Computed values

At the r2SCAN level, the sodium cadmium arsenide NaCd₄As₃ (R3̄m) shows a density of states within about 0.2 eV of the Fermi energy of 0.023 states/eV per atom. According to PBEsol, the (101) facet of terbium bismuth oxide Tb₂BiO₂ (I4/mmm) (7.4-Å-thick slab) has a density of states within about 0.2 eV of the Fermi energy of 2.686 states/eV per atom, a spin polarization near E_F of -95.59 % and a maximum local spin moment of 5.770 Bohr magnetons. According to rev-vdW-DF2, the (111) facet of magnesium gallium nitride Mg₆Ga₂N (Fm3̄m) (5.0-Å-thick slab) (remark: doubtful) has a density of states within about 0.2 eV of the Fermi energy of 0.429 states/eV per atom. According to vdW-DF3-opt2, a film, in (001) orientation, of nickel gallium antimonide Ni₈Ga₂Sb (thickness: approx. 11 Å, indexing: ordered cell) has a density of states within about 0.2 eV of the Fermi energy of 0.888 states/eV per atom. At the HSE06 level, the (100) surface of HfZrTa2Si2 (I4mm) (9.5 Å film) shows a density of states within about 0.2 eV of the Fermi energy of 0.630 states/eV per atom. At the r2SCAN+SOC level, intermetallic Mg₃IrAu₂ (P4/mmm) shows a density of states within about 0.2 eV of the Fermi energy of 0.292 states/eV per atom. At the r2SCAN level, intermetallic WIr₅Al₄(110) surface (P4/mmm) (6.2-Å-thick slab) shows a density of states within about 0.2 eV of the Fermi energy of 0.591 states/eV per atom. According to r2SCAN+D3(BJ)-ATM, the hafnium gallium antimonide Hf₆GaSb₂ (P6̄2m) has a density of states within about 0.2 eV of the Fermi energy of 0.304 states/eV per atom. According to LDA, intermetallic ZrBi(001) surface (P4/nmm) (12.6-Å-thick slab) has a density of states within about 0.2 eV of the Fermi energy of 0.634 states/eV per atom. At the WC level, dichromium carbide(112̄0) surface (R3̄m) (6.9-Å-thick slab) shows a density of states within about 0.2 eV of the Fermi energy of 1.010 states/eV per atom, a spin polarization near E_F of 9.60 % and a maximum local spin moment of 1.582 Bohr magnetons. At the r2SCAN level, intermetallic Ba₄Sr₂Ca₃(010) surface (C2/m) (7.0-Å-thick slab) shows a density of states within about 0.2 eV of the Fermi energy of 1.754 states/eV per atom. According to r2SCAN, intermetallic MgPtIn(110) surface (I4mm) (14.7-Å-thick slab) has a density of states within about 0.2 eV of the Fermi energy of 0.336 states/eV per atom.